Computed values

Calculations on Tc2Si [#139] with DFT-r2SCAN yield a compression modulus of 297 GPa.
Calculations on InNb3O9 [#4] with DFT-r2SCAN yield a shear modulus of elasticity of 43 GPa and an elastic modulus of 111 GPa.
Calculations on Sc5ZrCu4 [P4/mmm] with DFT-r2SCAN yield a V/N of 18 Å³ per atom.
With r2SCAN+rVV10, we obtain for Rb4MgF6 [#167] a compression modulus of 35 GPa.
With DFT-r2SCAN, we obtain for NdFe2Si2 [I4/mmm] a formation energy of -0.5 eV per atom.
With r2SCAN+rVV10, we obtain for monoclinic LaPO4 a compression modulus of 122 GPa. Experiment gives it a bulk modulus of 99 GPa (monazite).
Calculations on Y4ThN4 [#87] with DFT-r2SCAN yield a shear modulus of elasticity of 81 GPa and an elastic modulus of 201 GPa.
With r2SCAN+U, we obtain for Sr2V3O9 [Cc] a shear modulus of elasticity of 40 GPa and an elastic modulus of 104 GPa.